step Si₃H₈* + I* → SiH₃SiH₂SiH₂* + HI* on tetragonal MoSi₂(110) terminated by Mo/Si
functional: optB88-vdW//rev-vdW-DF2
remark: not checked against measurements; an adsorbate has partly split; a bond is so stretched that an adsorbate may be little more than its pieces
reaction energy (each species adsorbed separately): 1.14 eV

Pt(CH₃)(CO)₂(ads) → Pt(CO)₂(ads) + CH₃(ads) on Pt(111)
functional: r2SCAN+rVV10//rev-vdW-DF2
remark: this method puts whole depositions too far uphill; a ligand is bound by another atom than usual
reaction energy (each species adsorbed separately): -0.09 eV